| formula | functional | remark | calculated band gap including tail states [eV] |
|---|---|---|---|
| amorphous In-Zn oxide (In:Zn = 2:1) | DD-RSH-CAM (Thomas-Fermi range) | a learned potential made the glass; this method's gaps are too wide, to judge by measurements; larger cells give narrower gaps | 3.34 |
| amorphous Ga2O3 | G₀W₀@r2SCAN | a learned potential made the glass; larger cells give narrower gaps | 4.28 |
| Zr2Al2O7, amorphous phase | HSE06 on r2SCAN+rVV10 cells | a learned potential made the glass | 5.40 |
| amorphous InGaZnO4 of low density (5.53 g/cm³) | DD-RSH-CAM (Thomas-Fermi range) | a learned potential made the glass; this method's gaps are too wide, to judge by measurements; larger cells give narrower gaps | 4.46 |
| amorphous Sn–Zn mixed oxide, Sn:Zn = 1:1 in at.% | DD-PBE0 | a learned potential made the glass; not checked against measurements; larger cells give narrower gaps | 3.14 |
| fluorosilicate glass (SiOF) with 7% F | DD-PBE0 on r2SCAN+rVV10 cells | the glass is a bond-switching model | 10.86 |
| amorphous indium gallium zinc oxide with In:Ga:Zn = 2:2:1 | G₀W₀@r2SCAN | a learned potential made the glass; larger cells give narrower gaps | 2.97 |
| amorphous In-Si-Zn oxide (In:Si:Zn = 3:1:2) | hybrid DFT (HSE06) | a learned potential made the glass; not checked against measurements; this method's gaps are too narrow, to judge by measurements on In-Ga-Zn oxides; larger cells give narrower gaps | 2.52 |
| Ge2As3Se5, amorphous phase | DD-PBE0 on r2SCAN+rVV10 cells | a learned potential made the glass | 1.85 |
| amorphous In–Zn mixed oxide, In:Zn = 1:1 in at.% | HISS | a learned potential made the glass; larger cells give narrower gaps | 2.86 |
| TeO2, amorphous phase | r2SCAN on r2SCAN+rVV10 cells | a learned potential made the glass | 3.12 |